Task: estimate the r²SCAN+rVV10 result for HfO2 in the tetragonal P42/nmc structure with Y replacing 6.25% of the cations, charge-balanced by vacancies on 1.56% of the O sites (clamped to the polar phase's (001) plane at -2% biaxial strain, in its own lowest orientation, one quasi-random Hf30Y2O63 cell) (remark: this method missed its lab check).
Answer: relative energy with respect to the ferroelectric Pca2_1 film 33.8 meV per formula unit